Calculated properties

Crystal  Case  Method  Remark  Result
α-cristobalite SiO$_{2}$(101) surface with 4.9 single silanols/nm²  etch step (*O)SiF3 + CF4(g) → *OCF3 + SiF4(g) (CF4 breaking the last Si-O back bond; once the site has reacted with 2 HF), supercell cross-section 1.63 nm²  rev-vdW-DF2//r2SCAN+rVV10  r2SCAN+rVV10 missed its lab check on barriers  activation barrier relative to the adsorbed reactants 2.95 eV; transition-state energy relative to the separated reactants 2.80 eV; E$_{a}$,rev (from adsorbed products) 2.93 eV; overall energy barrier (largest increase from any state to a subsequent one, including desorption) 2.95 eV
clean Si(001)-2×1  reaction Ga (adatom) + Si (top layer) → Ga (top layer) + Si (adatom) (an adatom's exchange into the top layer), 2.36 nm² cell  HSE06-D3(BJ)//r2SCAN+rVV10  not checked against measurements; a bare dimer is flat rather than buckled in some state  activation energy 1.30 eV; reverse activation energy 0.64 eV
H-covered Si(001)-2×1 with unrebonded SB steps  reaction SiHCl(g) + H* → SiH2Cl* (insertion in a surface bond) at a surface Si atom at a step's edge, 4.73 nm² cell  ωB97M-V//r2SCAN+rVV10 with a CCSD(T) cluster correction  not checked against measurements  activation barrier relative to the adsorbed state 0.23 eV; transition-state energy relative to the separated reactants -0.37 eV; reverse activation energy 1.89 eV
otherwise clean silicon (001) surface with 2×1 periodicity and a single antimony atom immediately below the reaction site  reaction H* + H* → H2(g) (recombinative desorption) at neighbouring atoms of two dimers in one row (Si-H and Si-H), periodic surface cell, 2.36 nm²  rev-vdW-DF2//r2SCAN+rVV10  r2SCAN+rVV10 missed its lab check on barriers  activation energy 1.89 eV; E$_{a}$,rev (from adsorbed products) 0.23 eV
clean Si(001)-(2×1) surface with a nearby As atom in the nearest equivalent top site without a bond to the reaction site  reaction GeH4(g) → GeH3* + H* (dissociative adsorption) at the two atoms of one dimer (bare Si and bare Si), periodic surface cell, 2.36 nm²  r2SCAN+rVV10  this method missed its lab check on barriers  activation barrier relative to the adsorbed state 0.32 eV; transition-state energy relative to the separated reactants -0.08 eV; reverse activation energy 2.38 eV
amorphous WO3 with 4.1 OH per nm² (a model of tungsten's native oxide)  reaction RuCpEt(CO)2 → Ru(C5H5)Et(CO)* + CO (RuCpEt(CO)2 = dicarbonyl(cyclopentadienyl)(ethyl)ruthenium), 1.46 nm² cell  HSE06-D3(BJ)//r2SCAN+rVV10  r2SCAN+rVV10 missed its lab check on barriers; its electronic state is in doubt; may be too low, as electrons probably enter the slab's coarsely sampled conduction band; one patch of a glass that a learned potential made  activation energy from the adsorbed state 2.33 eV; transition-state energy relative to the separated reactants 1.37 eV
W (110), bare  reaction [C2H3O2]* + Mo(C6H6)2 → [C2H3O2]Mo(C6H6)* + C6H6 at a full inhibitor layer of acetic acid (bound by AcOH → C2H3O2* + ½ H2; 7.4 per nm²), less one molecule per cell,, simulation cell cross-section 1.48 nm²  r2SCAN+rVV10  not checked against measurements; a lower path may exist; from a constrained structure, not a true saddle; the top may be a constrained point on the way into the layer; the true top may be higher  activation energy from the adsorbed state 3.06 eV
H-terminated GaN(000$\bar{1}$)  reaction GaH(g) + H* → GaH2* (insertion in a surface bond) at a surface N atom, H-covered to 0.75 monolayer, 1.05 nm² periodic surface cell  RPBE//r2SCAN+rVV10  not checked against measurements  activation barrier relative to the adsorbed state 1.24 eV; transition-state energy relative to the separated reactants 0.43 eV; reverse activation energy 1.30 eV
Si(110) with H termination away from the reaction site  reaction SiH3* → SiH* + H2(g) (elimination from an adsorbed fragment; the group's H leaves with one of its own H atoms) at two bonded surface atoms (Ge-SiH3 and Ge-H), periodic surface cell, 1.25 nm²  ωB97M-V//r2SCAN+rVV10 with a CCSD(T) cluster correction  not checked against measurements  activation energy 2.31 eV; E$_{a}$,rev (from adsorbed products) 0.19 eV
bare Cu(110)  reaction BuSH → SH* + C4H9* (BuSH = butanethiol), 1.08 nm² cell  RPBE//r2SCAN+rVV10  r2SCAN+rVV10 missed its lab check on barriers  activation energy from the adsorbed state 1.16 eV; transition-state energy relative to the separated reactants 1.21 eV
amorphous TiO$_{2}$ surface bearing 4.1 OH groups per nm²  reaction O-H* + Hf(NO3)4 → O-Hf(NO3)3* + HNO3, simulation cell cross-section 1.46 nm²  rev-vdW-DF2//r2SCAN+rVV10  r2SCAN+rVV10 missed its lab check on barriers; one patch of a glass that a learned potential made  activation energy from the adsorbed state 0.71 eV; transition-state energy relative to the separated reactants -0.73 eV
β-Si$_{3}$N$_{4}$(0001) surface with OH and NH densities of 6.0 and 6.0 nm⁻², respectively  reaction O-H* + RuCp2 → O-Ru(C5H5)* + CpH (RuCp2 = bis(cyclopentadienyl)ruthenium), simulation cell cross-section 1.50 nm²  r2SCAN+rVV10  this method missed its lab check on barriers; the slab has a lower form  activation energy from the adsorbed state 1.85 eV; transition-state energy relative to the separated reactants 1.16 eV
amorphous HfO$_{2}$ surface with an F coverage of 6.7 nm⁻²  ligand transfer F* + Ga(NMe2)3 → NMe2* + GaF(NMe2)2, which hands NMe2 to a top Hf atom (originally bonded to 5 F and 1 O), 1.19 nm^2 surface supercell  ωB97M-V//r2SCAN+rVV10  r2SCAN+rVV10 missed its lab check on barriers; a higher saddle may lie on the way; a lower path may exist; one patch of a glass that a learned potential made; the surface is metastable, as it has a lower form  activation barrier relative to the adsorbed state 1.96 eV; transition-state energy relative to the separated reactants -0.60 eV; reverse activation barrier relative to the adsorbed products 0.48 eV
hydrogenated amorphous silicon carbonitride (SiCN:H) with 39% H (modelled as Si36N22C28H54)  reaction Si-C + NH3 → Si-NH2 + H-C of one molecule with one Si-C bond, at the bond with the lowest transition state found  r2SCAN+rVV10  barely checked against measurements; the glass is a bond-switching model; probably about 0.2 eV too low, to judge by coupled cluster on molecules  activation energy relative to the molecule's lowest-energy state next to the bond 0.88 eV
YF$_{3}$ (010)  ligand transfer F* + BCl3 → Cl* + BFCl2, which hands Cl to a top Y atom (originally bonded to 8 F), 1.66 nm^2 surface supercell  ωB97M-V//r2SCAN+rVV10  r2SCAN+rVV10 missed its lab check on barriers; a lower path may exist; the saddle may be that of another motion  activation barrier relative to the adsorbed state 0.29 eV; transition-state energy relative to the separated reactants -0.72 eV; reverse activation barrier relative to the adsorbed products 0.15 eV; overall barrier including desorption (largest rise from any state to a later one) 0.48 eV
TiN(111) with a full monolayer of O at the next-layer N lattice sites and 1/3 ML H bonded to O  reaction O-[C5H13O2Si]* + MoCl5 → O-MoCl4* + [C5H13O2Si]Cl at a full inhibitor layer of trimethoxy(propyl)silane (bound by Si(nPr)(OMe)3 + H* → SiC5H13O2* + CH4O; 1.8 per nm²), simulation cell cross-section 1.62 nm²  optB88-vdW//r2SCAN+rVV10  not checked against measurements; the adsorbed precursor is ionized, so this holds only at about one per cell  activation energy from the adsorbed state 2.30 eV